When substitutional Pt on the Si site in β-silicon carbide (3C polytype, charge 0, spin 1, about Cs symmetry, nucleus: Pt with 4 C at 2.04 to 2.05 Å, part of the defect and with the most spin) is calculated with DD-PBE0 on HSE06 geometries (remark: transition-metal guests' couplings missed their lab check; the ground state is unsure; the orbital term is left out, and may be large), the ¹⁹⁵Pt dipolar hyperfine constant A_dip (A∥ = A_iso + 2A_dip) is -80.6 MHz.
When substitutional Pt on the Sn site in cassiterite (stannic oxide) (charge +1, spin 1/2, about D2h symmetry, nucleus: Pt with 6 O at 1.94 to 2.00 Å, part of the defect and with the most spin) is calculated with hybrid DFT (HSE06) (remark: transition-metal guests' couplings missed their lab check; the orbital term is left out, and may be large), the ¹⁹⁵Pt dipolar hyperfine constant A_dip (A∥ = A_iso + 2A_dip) is -202 MHz.
We ran hybrid DFT (HSE06) on the Pt–Ga complex (Pt_Si–Ga_Si) in diamond cubic silicon (space group Fd-3m) (charge 0, spin 1/2, about Cs symmetry, nucleus: Pt with 3 Si at 2.33 to 2.35 Å and 1 Ga at 2.50 Å, part of the defect and with the most spin) (remark: transition-metal guests' couplings missed their lab check; the orbital term is left out, and may be large) and found that its ¹⁹⁵Pt dipolar hyperfine constant A_dip (A∥ = A_iso + 2A_dip) is 278 MHz.